Simulation summary

Q: What does B2GP-PLYP-D3(BJ)//ωB97X-D3(BJ) give for gaseous Zr(NH2)(NMe2) (name: amido(dimethylamido)zirconium) (remark: not checked against measurements; a ground state's spin is unsure; spin-contaminated)?
A: The vertical electron affinity is 0.29 eV and the adiabatic electron affinity is 0.44 eV.

Task: estimate the PBE0-D3(BJ)//ωB97X-D3(BJ) result for gaseous InMeI (name: iodo(methyl)indium) (remark: not checked against measurements; probably a little low, as the bonds to iodine come out too short).
Answer: vertical electron affinity 1.60 eV and anion vertical detachment energy 2.34 eV

Task: estimate the ωB97M-V//ωB97X-D3(BJ) result for gaseous Ir(NMe2)2 (name: bis(dimethylamido)iridium) (remark: not checked against measurements).
Answer: vertical electron affinity 0.94 eV, adiabatic electron affinity 1.04 eV and anion vertical detachment energy 1.01 eV

Q: What does B2GP-PLYP-D3(BJ)//ωB97X-D3(BJ) give for gaseous AlF2Br (name: bromodifluoroaluminium) (remark: not checked against measurements)?
A: The vertical electron affinity is 0.18 eV, the adiabatic electron affinity is 1.15 eV and the anion vertical detachment energy is 2.39 eV.

Q: What does PBE0-D3(BJ)//ωB97X-D3(BJ) give for gaseous IrI3 (name: iridium triiodide) (remark: not checked against measurements; a ground state's spin is unsure; probably a little low, as the bonds to iodine come out too short)?
A: The vertical electron affinity is 2.75 eV and the anion vertical detachment energy is 3.32 eV.

Task: estimate the ωB97M-V//ωB97X-D3(BJ) result for gaseous CuF(dmap) (name: (1-dimethylamino-2-propoxo)fluorocopper) (remark: not checked against measurements; the double hybrid and the other functionals disagree).
Answer: vertical electron affinity 1.13 eV and anion vertical detachment energy 2.55 eV

Task: estimate the B2GP-PLYP-D3(BJ)//ωB97X-D3(BJ) result for gaseous MoO(NMe2) (name: (dimethylamido)oxomolybdenum) (remark: not checked against measurements; spin-contaminated).
Answer: vertical electron affinity 0.62 eV, adiabatic electron affinity 0.72 eV and anion vertical detachment energy 0.72 eV

Task: estimate the B2GP-PLYP-D3(BJ)//ωB97X-D3(BJ) result for gaseous GeClI (name: chloroiodogermylene) (remark: not checked against measurements; probably a little low, as the bonds to iodine come out too short).
Answer: vertical electron affinity 1.37 eV and anion vertical detachment energy 1.77 eV

Task: estimate the ωB97M-V//ωB97X-D3(BJ) result for gaseous IrF2Cl2 (name: dichlorodifluoroiridium) (remark: not checked against measurements).
Answer: vertical electron affinity 4.44 eV, adiabatic electron affinity 4.64 eV and anion vertical detachment energy 4.84 eV

Task: estimate the ωB97M-V//ωB97X-D3(BJ) result for gaseous OsI3 (name: osmium triiodide) (remark: not checked against measurements; probably a little low, as the bonds to iodine come out too short).
Answer: vertical electron affinity 2.90 eV and anion vertical detachment energy 3.79 eV

Q: What does PBE0-D3(BJ)//ωB97X-D3(BJ) give for gaseous Ta(NEtMe) (name: (ethylmethylamido)tantalum) (remark: not checked against measurements)?
A: The vertical electron affinity is 0.21 eV, the adiabatic electron affinity is 0.27 eV and the anion vertical detachment energy is 0.36 eV.

Q: What does CCSD(T)//ωB97X-D3(BJ) give for gaseous BHBr (name: bromohydridoboron) (remark: not checked against measurements; spin-contaminated)?
A: The vertical electron affinity is 0.32 eV.